Calculated properties

When La on Hf's site next to Nb on Hf's site in monoclinic HfO2 (P21/c) (charge +2, spin 1, about C1 symmetry, nucleus: Nb with 7 O at 1.87 to 2.27 Å, part of the defect, 7.77 Å from the atom with the most spin) is calculated with HSE (remark: transition-metal guests' couplings missed their lab check), the principal ⁹³Nb hyperfine value (smallest in size) is 0.12 MHz, the principal ⁹³Nb hyperfine value (middle in size) is -0.16 MHz, the principal ⁹³Nb hyperfine value (largest in size) is -0.23 MHz and the core-polarization part of the isotropic ⁹³Nb hyperfine coupling is 0.00 MHz.